DFT results

| crystal | space group | theory | remark | net magnetic moment [μB per atom] |
|---|---|---|---|---|
| CrInO$_{3}$ | R3c, rhombohedral | r2SCAN+U+rVV10 | the magnetic order is undecided | 0.60 |